Computed values

We ran DFT-r2SCAN on the point defect Ga_{Sn} in SnHgCu2SSe3 [Cm] (1 of 4 replaced) and found that its substitution energy is -0.63 eV.

When an InAuSr(100) slab [Pnma] (15.3 Å thick layer) is calculated with DFT-PBEsol, the work function is 3.82 eV.

We ran DFT-HSE06 on WSi2O6 [C2/c] and found that its calculated smallest direct gap is 1.226 eV.

When a HgBa2Sb2(100) slab [Cmc21] (4.9 Å thick layer) is calculated with PET-OMat-S (machine-learned potential), the surface energy is 0.41 J/m².

We ran DFT-PBEsol on the point defect Cu_{Pt} in GaPtGe [F-43m] (1 of 8 replaced) and found that its substitution energy is 1.41 eV.

When the point defect Ca_{Ti} in cubic Laves phase Co2Ti (1 of 8 replaced) is calculated with DFT-PBEsol, the density of states within about 0.4 eV of the Fermi level is 1.352 states/eV per atom.

We ran HSEsol on an InBaSb(100) slab [Pnma] (8.2 Å thick layer) and found that its work function is 3.39 eV.

We ran r2SCAN+rVV10 on a neutral Ta interstitial in TaNb2WSe8 [Pmm2] (24-atom cell) and found that its density of states within about 0.4 eV of the Fermi level is 0.286 states/eV per atom.